Simulation summary

HSE06 on r2SCAN geometries predicts that a Ga atom (neighbours O at 1.82, 1.85 and 1.90 Å; nearest metal Ga at 3.11 Å; 1.86 Å from the defect) with the most spin in its sphere at an O vacancy (charge +1; the missing O was bonded to 1 Ga and 3 Zn; nearest metals Ga at 1.9 Å, Zn at 2.1 Å, Zn at 2.8 Å, Zn at 3.1 Å and Ga at 3.3 Å) in a-InGaZnO4 cooled at a rate of 3 × 10¹² K/s (remark: a learned potential made the glass; it may ionize in a larger cell; this form is never the stable one in HSE06) has a site-projected s spin magnetisation (PAW sphere) of 0.117 electrons, a p-projected spin density integrated over the atomic PAW sphere of 0.117 electrons and a d contribution to the atomic spin moment inside the PAW sphere of 0.004 electrons.